| compound | symmetry | theory | remark | energy relative to the composition-weighted average of MgSe and BeSe in their F-43m forms [meV/atom] |
|---|---|---|---|---|
| MgBeSe2 | P-4m2 | DFT-HSE06 | doubtful: it includes the strain energy of another functional's geometry | 77.93 |